First-principles data

crystal & system & method & remark & result \\
\hline
amorphous SiO₂ with 4.1 OH/nm² & reaction O-[C3H9Si]* + Si(NCO)4 → O-Si(NCO)3* + [C3H9Si]NCO at a full inhibitor layer of (dimethylamino)trimethylsilane (bound by SiMe3(NMe2) + H* → SiC3H9* + C2H7N; 2.8 per nm²), less one molecule per cell,, slab cell with a surface area of 1.45 nm² & r²SCAN+rVV10 & one patch of a glass that a learned potential made; the slab has a lower form & shorter of the two reacting Si-N distances at the TS 1.79 Å; longer reacting Si-N distance at the transition state 2.10 Å; shorter of the two reacting Si-O distances at the TS 1.83 Å; longer reacting Si-O distance at the transition state 2.19 Å \\
bare cubic TaN(100), distorted & inhibitor layer of aniline (bound by aniline → C6H6N* + ½ H2), slab cell with a surface area of 1.54 nm² & rev-vdW-DF2//r²SCAN+rVV10 & r2SCAN+rVV10 missed its lab check on layers' densities and losses; its electronic state is in doubt & differential reaction energy per molecule between coverages of 0 and 0.6 nm⁻² -1.61 eV \\
amorphous HfO2 with 6.7 OH per nm² & reaction MoCp2H2 → MoH(C5H5)2* + H* (MoCp2H2 = bis(cyclopentadienyl)dihydridomolybdenum), 1.19 nm² cell & ωB97M-V//r²SCAN+rVV10 & r2SCAN+rVV10 missed its lab check on barriers; from a constrained structure, not a true saddle; one patch of a glass that a learned potential made & activation barrier from the adsorbed state 2.62 eV; E_TS − E(separated reactants) 1.09 eV \\
clean Ru(0001) & bis(cyclopentadienyl)dimethylhafnium adsorbed on a full inhibitor layer of butanethiol (bound by BuSH → C4H9S* + ½ H2; 5.7 per nm²), slab cell with a surface area of 1.57 nm² & rev-vdW-DF2//r²SCAN+rVV10 & not checked against measurements & molecular adsorption energy (negative if bound) -0.48 eV \\
O-precovered W(110) (θ = 0.5 ML, threefold hollows, 2×1 structure) & reaction Ru(EtCp)2 → C14H17Ru* + H* (by C-H scission, on the surface's metal atoms; Ru(EtCp)2 = bis(ethylcyclopentadienyl)ruthenium) at a full inhibitor layer of (dimethylamino)trimethylsilane (bound by SiMe3(NMe2) → SiC3H9* + C2H6N*; 1.2 per nm²), slab cell with a surface area of 1.70 nm² & r²SCAN+rVV10 & not checked against measurements & E_TS − E(separated reactants) 0.36 eV; activation barrier from the adsorbed state 1.45 eV; change in transition-state energy on inhibition, inhibited minus uninhibited, most favourable site on each surface 0.85 eV; E(adsorbed products) − E(separated reactants) -0.45 eV \\
bare Mo(110) & reaction Si(OH)(OtBu)3 → Si(OH)(OtBu)2* + OtBu* (Si(OH)(OtBu)3 = tris(tert-butoxy)(hydroxy)silane) at a full inhibitor layer of (dimethylamino)trimethylsilane (bound by SiMe3(NMe2) → SiC5H14N* + ½ H2; 2.0 per nm²), 1.54 nm² cell & r²SCAN+rVV10 & not checked against measurements; a higher saddle may lie on the way; from a constrained structure, not a true saddle; the inhibitors move aside, over an unknown barrier & E_TS − E(separated reactants) 2.94 eV; activation barrier from the adsorbed state 3.70 eV; change in transition-state energy on inhibition, inhibited minus uninhibited, most favourable site on each surface 4.62 eV \\
β-Si3N4(0001) with 6.0 OH and 6.0 NH per nm², carrying the product of O-H* + Mo(NtBu)2(NMe2)2 → O-Mo(NtBu)2(NMe2)* + HNMe2 & H2 adsorbed, 1.50 nm² cell, gas at 10 Pa & transition-state theory on ωB97M-V//r²SCAN+rVV10 & not checked against measurements; the precursor's own reaction is doubtful; the slab has a lower form & base-10 logarithm of the equilibrium fractional coverage of the intact adsorbate at 250 °C, without reactions -7.7 \\
clean Cu(111) & reaction [C4H10O3Si]* + Ru(tmm)(CO)3 → [C4H10O3Si]Ru(tmm)(CO)2* + CO (Ru(tmm)(CO)3 = tricarbonyl(trimethylenemethane)ruthenium) at a full inhibitor layer of butyltrihydroxysilane (bound by Si(nBu)(OH)3 → SiC4H11O3* + ½ H2; 5.4 per nm²), less one molecule per cell,, 1.48 nm² slab cell, gas phase at 10 Pa & transition-state theory on rev-vdW-DF2//r²SCAN+rVV10 & not checked against measurements; a lower path may exist; from a constrained structure, not a true saddle; the reference layer relaxed to a lower form; with estimated vibrations & log k (base 10, k in s⁻¹) for the surface reaction from the adsorbed state at 250 °C -25.9 \\
bare TiN(100) & reaction [C6H6N]* + GaMe3 → Me* + [C6H6N]GaMe2 (GaMe3 = trimethylgallium) at a full inhibitor layer of aniline (bound by aniline → C6H6N* + ½ H2; 4.5 per nm²), 1.78 nm² cell & optB88-vdW//r²SCAN+rVV10 & not checked against measurements; a higher saddle may lie on the way; from a constrained structure, not a true saddle & E_TS − E(separated reactants) 2.03 eV; activation barrier from the adsorbed state 2.58 eV \\